{"formula": "a-SiO2 terminated by OH at an areal density of 4.1 nm⁻²", "case": "band of the umbrella of CH3 bonded to C (mixed with the wag of CH2 bonded to C and O; 2 modes per cell) at the reacting site after the step O-H* + SiMe3(OEt) → O-SiMe2(OEt)* + CH4, simulation cell of 1.5 nm²", "xc": "r²SCAN+rVV10", "remark": "such values missed their lab check in r2SCAN+rVV10; one small patch, and a learned potential made the glass; the product may have lower forms", "harmonic band position averaged over modes with intensities as weights [1/cm]": 1400, "harmonic freq. (deuterated, H → D) [1/cm]": 1185}
{"formula": "OH/H-terminated AlN(10-10) (one OH on each surface Al, one H on each surface N)", "case": "band of the antisymmetric C-H stretch of CH3 bonded to Si (6 modes per cell) at the reacting site after the step O-H* + SiMe3(NMe2) → O-SiMe3* + HNMe2, simulation cell of 0.9 nm²", "xc": "r²SCAN+rVV10", "remark": "the product may have lower forms", "harmonic band position averaged over modes with intensities as weights [1/cm]": 3084, "fundamental frequency in the Morse oscillator model [1/cm]": 2957, "harmonic freq. (deuterated, H → D) [1/cm]": 2280}
{"formula": "a-InGaZnO4 terminated by OH at an areal density of 6.9 nm⁻²", "case": "band of the bend of OH bonded to Ga and W (the higher in wavenumber of 2 such; one mode per cell) at the reacting site before the step O-H* + O-WF5* → (O)2WF4* + HF (earlier: WF6 binds at O-H and loses F as HF), simulation cell of 1.2 nm²", "xc": "r²SCAN+rVV10", "remark": "such values missed their lab check in r2SCAN+rVV10; one small patch, and a learned potential made the glass", "harmonic normal-mode frequency [1/cm]": 941, "harmonic freq. (deuterated, H → D) [1/cm]": 746}
{"formula": "clean 2×1-reconstructed Si(001) surface", "case": "band of the antisymmetric Ge-H stretch of GeH2 bonded to two Ge (one mode per cell) at the reacting site after the step Ge2H6(g) → Ge2H5* + H* (at neighbouring atoms of two dimers in one row (bare Si and bare Ge)), simulation cell of 2.4 nm²", "xc": "rev-vdW-DF2", "remark": "the product may have lower forms", "harmonic normal-mode frequency [1/cm]": 2063}
{"formula": "bare (110)-oriented Mo", "case": "band of the antisymmetric W-Cl stretch of Cl bonded to Mo and W (one mode per cell) at the reacting site after the step WCl5 → WCl4* + Cl*, simulation cell of 1.1 nm²", "xc": "rev-vdW-DF2", "remark": "such values missed their lab check in r2SCAN+rVV10; the product may have lower forms", "harmonic normal-mode frequency [1/cm]": 302}
{"formula": "wurtzite GaN", "sg": "P63mc", "case": "Li on Ga's site next to Mn on Ga's site, charge -1, Cs symmetry, local vibrational mode: the 2nd highest of 7, in a phonon gap", "xc": "r²SCAN", "remark": "its lab check passed, but had no case like this", "mode frequency (harmonic) [1/cm]": 523}
{"formula": "zinc-blende InP", "sg": "F-43m", "case": "Li on In's site, charge -2, Td symmetry, local vibrational mode: the 2nd highest of 3, mostly of atoms other than the defect's Li, in a phonon gap", "xc": "HSE06 at r²SCAN's lattice", "remark": "its lab check passed, but had no case like this", "harmonic vibrational frequency (64-site supercell, single k-point) [1/cm]": 266}
{"formula": "3C-carborundum", "case": "H interstitial defect adjacent to a H interstitial defect, 3C polytype, charge 0, Cs symmetry, local vibrational mode: the 2nd highest of 5, mainly a stretch of Si-H", "xc": "r²SCAN", "mode frequency (harmonic) [1/cm]": 2262, "harmonic vibrational frequency of the doubly deuterated defect (both H → D) [1/cm]": 1621, "wavenumber ν̃ in the harmonic approximation (Si-30 replacing one Si-28 atom 1.47 Å away from the defect's H) [1/cm]": 2261}
{"formula": "hexagonal La2O3", "sg": "P-3m1", "case": "Al on La's site next to Ge on La's site, charge -3, at a 4-fold site of O, C1 symmetry, local vibrational mode: the highest of 4, mainly a stretch of O-Al", "xc": "r²SCAN", "remark": "its lab check passed, but had no case like this", "mode frequency (harmonic) [1/cm]": 743, "harmonic vibrational frequency with ¹⁸O substituted for ¹⁶O at an O site 1.75 Å from the defect Al atom [1/cm]": 721}
{"formula": "red copper oxide", "sg": "Pn-3m, No. 224", "case": "Zn dopant on a Cu site adjacent to a H interstitial defect, charge 0, C1 but nearly Cs symmetry, local vibrational mode: the 3rd highest of 3, in a phonon gap", "xc": "r²SCAN", "remark": "its lab check passed, but had no case like this; the structure may be metastable in r2SCAN; may lie within the host's longitudinal optical band", "mode frequency (harmonic) [1/cm]": 374}
{"formula": "2H-moly disulfide", "sg": "P6_3/mmc, No. 194", "case": "N dopant on a S site adjacent to a vacancy on the S sublattice, 2H polytype, at the measured lattice, charge 0, Cs but nearly C3v symmetry, local vibrational mode: the 2nd highest of 3", "xc": "PBEsol", "mode frequency (harmonic) [1/cm]": 679}
{"formula": "hydroxylated m-HfO2(-111) surface (OH coverage: 2.3 nm⁻² terminal, 2.3 nm⁻² bridging)", "case": "band of the antisymmetric C-H stretch of CH3 bonded to Al and Hf (one mode per cell) at the reacting site after the step O-H* + AlMe3 → O-AlMe2* + CH4, simulation cell of 1.3 nm²", "xc": "rev-vdW-DF2", "remark": "such values missed their lab check in r2SCAN+rVV10; the product may have lower forms", "harmonic normal-mode frequency [1/cm]": 3007}
{"formula": "bare Al(111)", "case": "band of the antisymmetric Mo-O stretch of O bonded to Al and Mo (mixed with the Al-O stretch of O bonded to Al and Mo; one mode per cell) at the reacting site after the step MoO2Cl2 → MoO2Cl* + Cl*, 1.1 nm² cell", "xc": "PBEsol", "remark": "such values missed their lab check in r2SCAN+rVV10; the product may have lower forms", "harmonic normal-mode frequency [1/cm]": 666}
{"formula": "bare Ru(0001)", "case": "band of the rock of CH2 bonded to C and Zn (one mode per cell) at the reacting site before the step ZnEt* → Zn* + Et* (earlier: ZnEt2 dissociates at its bond to Et), 1.0 nm² cell", "xc": "PBEsol", "remark": "such values missed their lab check in r2SCAN+rVV10", "harmonic normal-mode frequency [1/cm]": 580}
{"formula": "cubic Sc2O3", "sg": "Ia-3", "case": "N on O's site next to a vacancy of Sc, charge +4, C1 symmetry, local vibrational mode: the 5th highest of 5 found about its light atoms", "xc": "r²SCAN", "remark": "its lab check passed, but had no case like this", "mode frequency (harmonic) [1/cm]": 746, "harmonic vibrational frequency with the defect's ¹⁴N replaced by ¹⁵N [1/cm]": 739}
{"formula": "clean (100) face of germanium with p(2×2)-ordered buckled dimers", "case": "band of the Mo-O stretch of O bonded to Mo (one mode per cell) at the reacting site after the step MoO2Cl* → MoO2* + Cl* (earlier: MoO2Cl2 dissociates at its bond to Cl), simulation cell of 1.3 nm²", "xc": "r²SCAN+rVV10", "remark": "the product may have lower forms", "harmonic normal-mode frequency [1/cm]": 959}